Calculated properties

* bare ($\bar{1}$11) surface of monoclinic HfO$_{2}$, etch step *HfBr + HBr(g) → *HfBr-Br + H (on 1 O) (HBr splitting its H-Br bond; once the site has reacted with 1 HBr), 1.31 nm² supercell: r2SCAN+rVV10 (remark: not checked against measurements; the saddle may be that of another motion) activation barrier from an intermediate 0.36 eV, transition state energy with respect to the separated reactants -0.42 eV